Calculations on Ca2Ge (space group Pnma) with DFT (r2SCAN) yield a formation enthalpy of -0.7 eV atom⁻¹.